B3LYP-D4/C-PCM run on MoO3 cluster model MoO2(OH)-OMoO2OH in the intermediate state of its Mo–O bond-breaking reaction with H2PO4⁻ in water, 3 further explicit waters, etchant at 1 mol/L, a path on which the metal first binds the new group; at this point: with the bond whole and a new group other than water on the metal finished: Mo–O(leaving group) distance = 1.897 Å
r²SCAN run on a-InGaZnO4 (cooling rate 270 K/ps), O atom (bonded to 1 In, 1 Ga and 2 Zn; 2.62 Å from the defect) at an O vacancy holding one H (charge +1; as H on metal; the missing O was bonded to 1 In and 2 Zn; nearest metals Zn at 1.8 Å, In at 2.2 Å, Zn at 2.3 Å, In at 2.8 Å and Ga at 3.1 Å) (remark: such values missed their lab check; a learned potential made the glass; includes a lasting rearrangement of the glass; the sign means little, as η is near 1) finished: ¹⁷O quadrupole coupling C_Q (eQV_zz/h) = -3.24 MHz, η (EFG) = 0.94
r2SCAN+rVV10 run on OH adsorbed on α-cristobalite SiO2(101) with 2.4 OSiMe3 and 2.4 OH per nm², coverage 0.61 per nm², intact (remark: not checked against measurements; one of several forms of this termination; at best metastable, as a reacted form is lower in r2SCAN+rVV10) finished: E_ads (negative for stable adsorption) = -0.68 eV
LC-ωPBE-D3(BJ)/SMD//B3LYP-D4 run on Si–O bond cleavage in Si(OH)F2-OSiH3 (a cluster model of SiO2) by HF2⁻ in aqueous solution, 1 further explicit water, etchant at 1 mol/L, associative path (remark: this method missed its lab check; with so few waters the separated reactants lie too high, so the etchant seems too reactive) finished: ΔG(separated reactants → reactant complex) at 25 °C = 13.8 kJ/mol, G(TS1) − G(separated reactants) for Si–F bond formation with H transfer at 25 °C = 27.0 kJ/mol, G(adduct intermediate) − G(separated reactants) at 25 °C = -3.0 kJ/mol, Gibbs energy of the Si–O cleavage/H-transfer transition state TS2 at 25 °C relative to the reactants at infinite separation = 38.8 kJ/mol, free energy of the product complex with respect to the isolated reactants at 25 °C = -14.3 kJ/mol